Calculated properties

a-InGaZnO4, In atom (bonded to 6 O; 3.57 Å from the defect) at interstitial H (charge -1; as H on metal; nearest metals Zn at 1.6 Å, Zn at 1.7 Å, Zn at 3.0 Å, Ga at 3.1 Å and Zn at 3.2 Å)
functional: LAK on r2SCAN geometries
remark: such values missed their lab check, which had only other elements; a learned potential made the glass; usually not the lowest form at this charge
nuclear quadrupole interaction constant C_Q(¹¹⁵In): -158 MHz